Within r²SCAN+U, triclinic Sr3LaMn2Ti2O12 (#1) is found to have a ⟨q_Bader⟩(Sr) of 1.62 e, a ⟨q_Bader⟩(La) of 2.17 e, a ⟨q_Bader⟩(Mn) of 1.92 e, a ⟨q_Bader⟩(Ti) of 2.36 e and a ⟨q_Bader⟩(O) of -1.30 e.
Within r2SCAN, HfZrCo (Ima2) is found to have a ⟨q_Bader⟩(Hf) of 0.83 e, a ⟨q_Bader⟩(Zr) of 0.99 e and a ⟨q_Bader⟩(Co) of -1.82 e.
Within r2SCAN, cubic HfFeRhSn (#216) is found to have a ⟨q_Bader⟩(Hf) of 1.53 e, a ⟨q_Bader⟩(Fe) of -0.31 e, a ⟨q_Bader⟩(Rh) of -1.27 e and a ⟨q_Bader⟩(Sn) of 0.04 e.
spinel ZnSc2O4 was studied in r2SCAN, where its ⟨q_Bader⟩(Zn) equals 1.35 e, its ⟨q_Bader⟩(Sc) equals 2.07 e and its ⟨q_Bader⟩(O) equals -1.37 e.
monoclinic C11H9BrN4S (#7) was studied in r²SCAN+rVV10, where its ⟨q_Bader⟩(C) equals 0.21 e, its ⟨q_Bader⟩(H) equals 0.08 e, its ⟨q_Bader⟩(N) equals -0.81 e, its ⟨q_Bader⟩(S) equals 0.27 e and its ⟨q_Bader⟩(Br) equals -0.10 e.
trigonal ScZr2N3 (#164) was studied in r2SCAN, where its ⟨q_Bader⟩(Sc) equals 1.81 e, its ⟨q_Bader⟩(Zr) equals 2.02 e and its ⟨q_Bader⟩(N) equals -1.95 e.
Ni2In-type CaH2 (#194) was studied in r2SCAN, where its ⟨q_Bader⟩(Ca) equals 1.46 e and its ⟨q_Bader⟩(H) equals -0.73 e.
tetragonal Lu2CuO4 (#139) was studied in r²SCAN+U, where its ⟨q_Bader⟩(Lu) equals 2.20 e, its ⟨q_Bader⟩(Cu) equals 1.07 e and its ⟨q_Bader⟩(O) equals -1.37 e.